{"formula": "BaSnF6", "sg": "R-3m, #166", "xc": "HSE06+BSE", "binding energy E_b of the lowest-energy direct exciton [eV]": 2.114, "optical gap (lowest bright exciton) [eV]": 6.077, "strong optical absorption onset E_onset at 10 μm⁻¹ [eV]": 5.900, "optical reflectivity at a wavelength of 589 nm [%]": 4.939, "index of refraction at 589 nm": 1.571}
{"formula": "Ga6AlP3As4", "sg": "Imm2, #44", "case": "neutral vacancy on the gallium sublattice (site 6 of 6), simulation box of 28 atoms", "xc": "WC", "calculated maximum gap around the Fermi energy [eV]": 0.859, "calculated occupied-unoccupied gap [eV]": 0.000}
{"formula": "CaScAuTe3", "sg": "P21/m", "case": "(001) surface, 9.6 Å film", "xc": "HISS", "remark": "doubtful: it includes the strain energy of another functional's geometry", "γ_surf [J/m²]": 0.19}
{"formula": "PdCo2Ge2", "sg": "P4/mbm", "xc": "PET-OMat-S (machine-learned potential)", "elastic constant C44 [GPa]": 49.15, "Poisson's ratio ν_H in the Hill approximation": 0.334, "polycrystalline longitudinal sound velocity [km/s]": 5.210, "polycrystalline shear wave velocity [km/s]": 2.599, "Debye temperature Θ_D from the average sound velocity [K]": 368.2}
{"formula": "Ru2Co2PtAl5", "sg": "P4mm, #99", "case": "neutral vacancy on the aluminum sublattice (site 2 of 5), simulation box of 40 atoms", "xc": "GGA-PBEsol", "remark": "doubtful", "total spin magnetic moment of the cell [μB]": 0.000}
{"formula": "NbW3Se4Te4", "sg": "P3m1, #156", "xc": "r²SCAN", "remark": "doubtful", "DOS within ~0.4 eV of E_F [states/eV per atom]": 0.244}
{"formula": "Ti2Mo2C3", "sg": "P-1, #2", "xc": "PET-MAD-S 1.6 (machine-learned potential)", "volume [Å3/atom]": 11.5}
{"formula": "chalcopyrite CuAlSe2", "sg": "I-42d, #122", "case": "platinum on the copper site, site fraction 1/8", "xc": "GGA-PBEsol", "remark": "doubtful", "total spin magnetic moment of the cell [μB]": 0.006, "maximum local spin moment [μB]": 0.001}
{"formula": "YScN2(010)", "sg": "C2/m, #12", "case": "14.9 Å thick film", "xc": "GGA-PBEsol", "ionization energy [eV]": 2.99}
{"formula": "IrAsTe(010)", "sg": "P2_1/c, #14", "case": "12.3 Å thick film", "xc": "r²SCAN", "γ_surf [J/m²]": 1.27}
{"formula": "In3Ga2P4Sb", "sg": "R3m", "case": "(11-20) surface, 4.1 Å film", "xc": "PBEsol+D3", "remark": "doubtful: it includes the strain energy of another functional's geometry", "γ_surf [J/m²]": 0.60}
{"formula": "Ti3AlC", "sg": "R-3m, #166", "case": "tungsten on the aluminum site, site fraction 1/7", "xc": "r²SCAN+SOC", "energy of substitution [eV]": 1.72}